Simulation summary

Calculations on a slab model of the (100) surface of Sc<sub>2</sub>Pt<sub>5</sub>Zn (~8 Å thick, indexed on the ordered crystal's axes, outermost Pt replaced by Pd) with HSE06 yield a calculated band gap of 0.00 eV.
With HSE12, we obtain for PbCd<sub>2</sub>Se<sub>3</sub> in C2/c a calculated band gap of 0.66 eV.
Calculations on Mg<sub>2</sub>NH in Fd-3m with PBEsol yield a calculated band gap of 0.61 eV.
Calculations on a slab model of the (100) surface of Pd<sub>7</sub>Ni<sub>5</sub> (thickness of about 11 Å, with substitution of the outermost Ni by Cu) with HSE06 yield a calculated band gap of 0.00 eV.
Calculations on the (010) facet of ordered Sc<sub>2</sub>S<sub>2.5</sub>Se<sub>0.5</sub> in C2/m (film thickness 3.7 Å) with r²SCAN yield a calculated band gap of 1.94 eV.
Calculations on Ta<sub>5</sub>Bi in P2/m with HISS yield a calculated band gap of 0.00 eV.
With DD-r2SCANH, we obtain for BiSbSe2Cl2 in Pm a calculated band gap of 1.72 eV.
With HSE06, we obtain for the (0001) surface of Ni3Cu2Al in P-3m1 (18.5 Å film) a calculated band gap of 0.00 eV.
With HSE06, we obtain for the (001) facet of AuCuIn in I4/mmm (film thickness 13.6 Å) a calculated band gap of 0.00 eV.
With LDA, we obtain for BiSeI in P21/m a calculated band gap of 1.14 eV. As measured, BiSeI (SbSI type, Pnma) has a band gap of 1.32 eV.
Calculations on the (110) facet of MgNbOsGa in F-43m (film thickness 6.6 Å) with HISS+SOC yield a calculated band gap of 0.00 eV.
With optPBE-vdW, we obtain for the (10-10) surface of Pb6STe5 in P-3m1 (7.8 Å film) a calculated band gap of 0.52 eV.
Calculations on Li<sub>3</sub>PO<sub>4</sub> in I-42m with HSE06 yield a calculated band gap of 7.93 eV. Experimentally, Li3PO4 (γ, Pnma) has a band gap of 8.0 eV (single crystal).
Calculations on the (1 1 0) surface plane of RbK2P in Fm-3m (16.8 Å slab) with LDA yield a calculated band gap of 0.22 eV.
Calculations on CuHg2AlS4 in I-4 with TASK yield a calculated band gap of 1.03 eV.
Calculations on Ta<sub>4</sub>Ga<sub>2</sub>C in Pbam with r2SCAN+SOC yield a calculated band gap of 0.00 eV.
Calculations on Nb<sub>2</sub>IrPdSi<sub>2</sub> in Pmc2<sub>1</sub> with HSE06 yield a calculated band gap of 0.00 eV.
With HSE12s, we obtain for a slab model of the (110) surface of TaNbVW (thickness of about 11 Å, with substitution of the outermost Nb by Ti) a calculated band gap of 0.00 eV.
With HSE06, we obtain for In5AsSb4 in Imm2 a calculated band gap of 0.17 eV.
With HSE06, we obtain for the (10-10) facet of Al<sub>3</sub>AsSb<sub>2</sub> in P6<sub>3</sub>mc (film thickness 7.3 Å) a calculated band gap of 1.50 eV.
With r²SCAN, we obtain for the (001) facet of Ta<sub>3</sub>Au<sub>2</sub> in I4/mmm (film thickness 15.2 Å) a calculated band gap of 0.00 eV.
Calculations on the (110) facet of CoPt<sub>2</sub>Ge<sub>4</sub> in C2/m (film thickness 9.5 Å) with HSE12 yield a calculated band gap of 0.00 eV.
With HSE06, we obtain for Lu<sub>8</sub>CNO<sub>6</sub> in Fm-3m a calculated band gap of 0.00 eV.
With mBEEF, we obtain for A15 V<sub>3</sub>Rh a calculated band gap of 0.00 eV. As measured, it has a band gap of 0 eV (A15, a metal, no gap).